Simulation summary

Calculations on a van der Waals stack of 3 MoSe2 monolayers in an AbA–CaC–AbA arrangement (stacking written from the bottom layer up, anion sites capitalized, field-effect doping with two symmetric gates, 300 K electronic temperature, no relaxation upon doping) with rev-vdW-DF2 with spin-orbit coupling (remark: not checked against measurements) yield a share of the carriers on layer 1 from the bottom with 3×10¹³ holes per cm² of 0.27, a share of the carriers on layer 2 from the bottom with 3×10¹³ holes per cm² of 0.47, a share of the carriers on layer 3 from the bottom with 3×10¹³ holes per cm² of 0.27, a share of the carriers on layer 1 from the bottom with 1×10¹³ holes per cm² of 0.23, a share of the carriers on layer 2 from the bottom with 1×10¹³ holes per cm² of 0.54 and a share of the carriers on layer 3 from the bottom with 1×10¹³ holes per cm² of 0.23.